DFT results

Calculations on the surface dissociation step AlClF2* + * → AlClF* + F* on Al/Rh-terminated RhAl(110) with harmonic transition-state theory on optB88-vdW//rev-vdW-DF2 (remark: the same calculation in rev-vdW-DF2 missed its lab check on barriers) yield a log10 kf(200 °C) in s⁻¹ of 7.0, a log10 kf(300 °C) in s⁻¹ of 8.0, a log10 kf(400 °C) in s⁻¹ of 8.8, a 300 °C reverse rate constant per site at unit coverages, log10(k/s⁻¹) of 11.4 and a log10 of the fraction of gas-phase collisions with the surface that lead to reaction at 300 °C of 0.0.
With rev-vdW-DF2, we obtain for the band of the antisymmetric C-H stretch of CH2 bonded to C and S (mixed with the antisymmetric C-H stretch of CH3 bonded to C; one mode per cell) at the reacting site after the step EtSH → SEt* + H* (EtSH dissociates at a bond to H) on clean (0001) surface of cobalt (0.8 nm² cell) (remark: the product may have lower forms) a mean length of the bonds involved in the stretch of 1.101 Å.
With HSE06 hybrid DFT, we obtain for the C-vacancy pair (C_{N}–Va_{N}) in AlN (charge +3, spin 1/2, about Cs symmetry, nucleus: N with 4 Al at 1.88 to 1.92 Å, 3.08 Å from the atom with the most spin, mean of 2 alike) an isotropic ¹⁴N hfcc of 6.23 MHz, a ¹⁴N dipolar HFCC A_dip (A∥ = A_iso + 2A_dip) of 3.53 MHz, a ¹⁴N nuclear quadrupole coupling constant of 0.47 MHz, an electric field gradient asymmetry parameter of 0.02, a ∫(ρ↑ − ρ↓) dV over the atom's Voronoi cell of 0.064 electrons and a site-projected net spin of s character (PAW sphere) of 0.003 electrons.
With HSE06 on r2SCAN geometries, we obtain for an O atom (bonded to 4 Zn; 3.36 Å from the defect) at an O vacancy holding two H (charge 0; as two H on metals; the missing O was bonded to 4 Zn; nearest metals Zn at 1.9 Å, Zn at 2.0 Å, Zn at 2.1 Å, Zn at 2.1 Å and Zn at 3.7 Å) in a-In–Ga–Zn–O with cation ratio In:Ga:Zn = 1:1:4 (remark: such values missed their lab check; a learned potential made the glass; includes a lasting rearrangement of the glass) an electric quadrupole coupling constant C_Q of the O-17 nucleus of 3.24 MHz.
Calculations on the etch step (*O)2SiF2 + H2S(g) → (*O)SiF2(SH) + *OH (H2S breaking the Si-O back bond; once the site has reacted with 1 HF) on α-cristobalite SiO2(101) with 4.9 single silanols per nm² (1.63 nm² cell) with RPBE//r2SCAN+rVV10 (remark: not checked against measurements) yield an E_ads of the reactant (negative if bound) of -0.16 eV, a product energy relative to the separated reactants of 0.94 eV and a reaction energy ΔE at the best site identified (product minus isolated reactants) of 0.49 eV.
Calculations on the aqueous conversion of [Fe(C6H5O2)(H2O)4]²⁺ (octahedral, sextet, ligand bound by 1 phenolic O and 1 phenolic OH, protonated at coordinated phenolic O) to [Fe(C6H5O2)(H2O)5]²⁺ (octahedral, sextet, ligand bound by 1 phenolic O, protonated at phenolic O) (balanced by liquid water; ligand, in any protonation state: catecholate) with PBE0-D3(BJ)/SMD//B3LYP-D4 with no outer waters (remark: not checked against measurements; a ligand is largely a radical, so the oxidation state is only formal) yield a change in standard Gibbs free energy at 25 °C of 3.1 kJ mol⁻¹.
Calculations on the third transition state in the aqueous cleavage of the Si-Ge bond of Si(GeH3)(OH)2-GeH3 (a cluster model of SiGe) by HF2⁻ (no further explicit waters, etchant at 1 mol/L, associative path; at this point: 2 H transfers) with ωB97M-V/SMD//B3LYP-D4 yield a net atomic charge of the silicon centre from intrinsic atomic orbitals of 1.61 e and an IAO partial charge of the leaving germanium atom of -0.19 e.
With HSE06+rVV10 on r2SCAN+rVV10 geometries, we obtain for single Ta atom on unsupported 1H-phase WSe2 monolayer with a W vacancy and three of the Se atoms bonded to it also missing, cut from the upper face (where it lands from above, in a periodic sheet of 77 atoms) a HOMO energy relative to the vacuum level on the atom's side of -5.32 eV and a LUMO energy relative to the vacuum level on the atom's side of -4.70 eV.